the gas-phase oxidative addition RhCl(PF3) + CH3CH2I → Rh(C2H5)ClI(PF3) by ωB97M-V//ωB97X-D3(BJ) (remark: this method missed its lab check on activation energies; backside and radical paths weren't searched) → activation enthalpy ΔH‡ at 298 K for the triplet pathway from isolated reactants 23.8 kJ mol⁻¹